Simulation summary

orthorhombic B3NP2 (100) (Imm2, #44), thickness t = 6.0 Å / r²SCAN / ⟨dNN⟩ 1.640 Å / film thickness measured between the outermost atomic centers 4.901 Å / closest atom–atom distance 1.452 Å
Ir2ZnSi2 (P-3m1), Ge substituting for Si, 25% Ge / PBE / average DOS within approximately ±0.4 eV of the Fermi level 0.345 states/eV per atom
monoclinic yttrium tantalum bromide YTaBr8 (P2, #3) / PBE+D3(BJ) / conduction-band effective mass 1.69 m_e
B2 YCu, neutral Cu-on-Y antisite defect, Y-rich limit, 32-atom supercell / LDA (remark: doubtful: it includes the strain energy of another functional's geometry) / ΔEf 2.35 eV